DFT results

formula & symmetry & system & method & result \\
\hline
Y2ScInN4 & R3m, No. 160 & -1.2% equibiaxial strain in (11-20) & PBEsol & unit-cell parameter a 3.328 Å; unit-cell parameter c 31.84 Å; mass per unit volume 6.357 g/cm³; mean nearest-neighbour distance 2.307 Å; distance from nitrogen to the closest atom in its first coordination shell 2.242 Å; longest N bond length in the first coordination shell 2.407 Å \\
Zr2CoAsP & P63/mmc & - & PBE & unit-cell parameter a 3.959 Å; unit-cell parameter c 12.36 Å \\